Calculated properties

Q: What does DFT (r2SCAN) give for Cu3Pt2Zn (space group P2_1/m)?
A: The mean ε2 over 800–2500 nm (interband only, no Drude term) is 34.